{"compound": "TbOCl", "space_group": "P4/nmm", "system": "(100) surface, 5.8 Å film", "method": "HSE06 hybrid DFT", "electron affinity (EA) [eV]": 1.49}
{"compound": "Pb₂OF₂", "space_group": "P4₂/nmc", "system": "(100) slab, film 16.3 angstroms in thickness", "method": "DFT-LDA", "electron affinity (EA) [eV]": 3.70}
{"compound": "LaTaO4", "space_group": "I41/a", "system": "(101) surface, 4.9 Å film", "method": "r2SCAN meta-GGA", "electron affinity (EA) [eV]": 2.22}
{"compound": "Fr4RbBr5", "space_group": "Immm", "system": "(100) surface, 5.1 Å film", "method": "SCAN+rVV10", "electron affinity (EA) [eV]": 1.26}
{"compound": "Rb₂UO₄", "space_group": "I4/mmm", "system": "(100) slab, film 4.3 angstroms in thickness", "method": "DFT (PBEsol)", "electron affinity (EA) [eV]": 1.95}
{"compound": "LiAgC₂", "space_group": "P-6m2", "system": "(11-20) slab, film 9.4 angstroms in thickness", "method": "HISS", "electron affinity (EA) [eV]": 4.05}
{"compound": "Li₄BaAs₂", "space_group": "R-3m", "system": "(11-20) slab, film 11.1 angstroms in thickness", "method": "LAK", "electron affinity (EA) [eV]": 2.42}
{"compound": "clinopyroxene SrCoGe₂O₆", "system": "(001) slab, film 5.3 angstroms in thickness", "method": "DFT (PBEsol)", "electron affinity (EA) [eV]": 4.54}
{"compound": "CdZn₃Se₂Te₂", "space_group": "Cm", "system": "(010) slab, film 10.5 angstroms in thickness", "method": "mBEEF", "electron affinity (EA) [eV]": 3.86}
{"compound": "Sc2S2BrI", "space_group": "Pmm2", "system": "sheet, 1 layer", "method": "HSE06+D3", "remark": "doubtful", "electron affinity (EA) [eV]": 3.93}
{"compound": "CsCuBr₃", "space_group": "I4/mmm", "system": "(100) slab, film 11.0 angstroms in thickness", "method": "r2SCAN meta-GGA", "electron affinity (EA) [eV]": 5.98}
{"compound": "SrBe₂N₂", "space_group": "I4/mcm", "system": "(100) slab, film 11.2 angstroms in thickness", "method": "r2SCAN meta-GGA", "electron affinity (EA) [eV]": 2.69}